DFT results

crystal & symmetry & method & result \\
\hline
Mg2InVO6 & R3 & WC & mean electron effective mass 1.00 m_e \\
Ba$_2$NiO$_3$F & P4/nmm, #129 & r2SCAN & density 6.216 g/cm³; mean distance to the nearest neighbour 2.280 Å; lattice constant a 3.884 Å; lattice constant c 14.18 Å; mean distance from the Ba site to its 9 nearest neighbours 2.768 Å \\